First-principles data

compound & space group & case & functional & remark & result & expt. \\
\hline
ZrHfGeSiO8 & Pmmm & - & SevenNet-0 (machine-learned potential) & - & volume 11.1 Å³ per atom & - \\
hexagonal Cu$_3$Ge (copper germanide) & P$\bar{6}$m2 & - & r2SCAN meta-GGA & - & density of states within about 0.4 eV of the Fermi level 0.304 states/eV per atom & - \\
hexagonal close-packed nickel & - & (10$\bar{1}$0) surface, 4.3 Å thick & DFT-LDA & - & density of states within about 0.2 eV of the Fermi level 2.119 states/eV per atom; spin polarisation near the Fermi level -82.92 %; largest spin moment on one atom 0.772 μB & - \\
orthorhombic SrPbTi$_2$O$_6$ & Pmm2 & N substitutional on O (site 4 of 4), 8.33% N doping & DFT-LDA & - & net spin moment of the cell 1 μB; largest spin moment on one atom 0.241 μB & - \\
Sr4HgCdGe2 & R-3m & neutral Sr vacancy (next to 1 Cd, 4 Ge and 3 Hg), 32-atom cell, from the pure elements & MACE-MPA-0+D3(BJ) (machine-learned potential) & - & defect formation energy 1.67 eV & - \\
rhombohedral BiGaCS & R3m & - & PBE+D3(BJ) & - & volume 22.1 Å³ per atom & - \\
rhombohedral ordered Mg$_{0.2}$Zn$_{0.8}$S & R3m & (11$\bar{2}$0) surface, 7.8 Å thick & LDA+U & - & ionization potential 6.58 eV & - \\
Al4As3P & P-43m & - & DFT (PBEsol) & - & lattice constant a 5.627 Å & - \\
tetragonal InGa$_2$Sb$_3$ & I$\bar{4}$m2 & - & DFT-LDA & doubtful & shear modulus (Hill average) 26.03 GPa; Young's modulus (Hill average) 66.96 GPa; elastic constant C11 88.05 GPa; elastic constant C12 28.68 GPa; elastic constant C13 39.32 GPa; elastic constant C33 78.80 GPa & - \\
AlBN2 & R3m & neutral B-on-Al antisite, 28-atom cell, from the pure elements & rSCAN & doubtful: it includes the strain energy of another functional's geometry & defect formation energy 0.28 eV & - \\
monoclinic ordered Sn$_{1.2}$Ge$_{1.6}$Si$_{0.2}$C & Pm & - & DFT (PBEsol) & - & energy of formation 0.63 eV per atom & - \\
rhombohedral TlSbTe$_2$ (thallium antimony telluride) & R$\bar{3}$m & - & HSE06 hybrid DFT & - & calculated smallest direct gap 0.397 eV & - \\
TiSnO4 & Cmmm & (010) surface, 6.7 Å film & DFT-LDA & - & surface energy 0.82 J/m² & - \\
HfSn2Te5Se & - & sheet & PET-MAD-S 1.6 (machine-learned potential) & - & energy of formation -0.45 eV per atom & - \\
rhombohedral ordered Mg$_{0.5}$Zn$_{0.5}$O & R$\bar{3}$m & (11$\bar{2}$0) surface, 4.5 Å thick & r²SCAN+D3(BJ)-ATM & - & ionization potential 4.54 eV & - \\
Ru3IrO8 & P2/m & N substituting for O (site 4 of 4), 3.12% N & DFT-LDA & - & density of states within about 0.4 eV of the Fermi level 0.553 states/eV per atom & - \\
monoclinic ordered GaP$_{0.5}$As$_{0.5}$ & Cm & neutral H interstitial defect, -0.75% equibiaxial strain in (11$\bar{2}$0) ∥ cubic {110}, supercell size: 36 atoms, pure elemental reservoirs & PBEsol+D3 & doubtful: it includes the strain energy of another functional's geometry & defect formation energy 1.71 eV & - \\
orthorhombic ordered Sc$_{0.5}$Ga$_{0.5}$N & Pmc2$_1$ & - & DFT (PBE) & doubtful: it includes the strain energy of another functional's geometry & energy of formation -0.96 eV per atom & - \\
Cd2SeSO8 & Pm & In substituting for Cd (site 2 of 2), 1 in 4 & DFT (PBE) & - & lattice constant a 4.995 Å; lattice constant b 6.668 Å; lattice constant c 5.000 Å; mean distance from the doped site to its 6 nearest neighbours 2.288 Å; change in volume per atom 0.663 % & - \\
orthorhombic Sc$_2$Ta$_2$GaAs & F222 & (110) surface, 11.4 Å thick & PW91 & - & density of states within about 0.2 eV of the Fermi level 0.616 states/eV per atom & - \\
rhombohedral CdZrN$_2$ & R$\bar{3}$m & neutral Cd on the Zr site, 28-atom supercell, elemental reference states & DFT (PBEsol) & - & defect formation energy 7.37 eV & - \\
FeSi-type osmium monosilicide & - & - & TPSS & - & calculated band gap 0.52 eV & band gap = 0.34 eV (cubic FeSi type, 300 K) \\
monoclinic Ti$_3$VC$_2$N$_2$ & C2/m & - & DFT-LDA & - & density of states within about 0.4 eV of the Fermi level 0.410 states/eV per atom & - \\
monoclinic ordered Hf$_{0.5}$Zr$_{0.5}$O$_2$ & Pc & (010) surface, 15.7 Å thick & r2SCAN meta-GGA & - & electron affinity 3.33 eV & - \\